Calculated properties

When CsMgPO4 [P21/c] is calculated with DFT (r2SCAN), the ε_s is 7.
We ran DFT (r2SCAN) on orthorhombic CsGaH4 (cesium gallium hydride) [Pnma] and found that its ε_s is 6.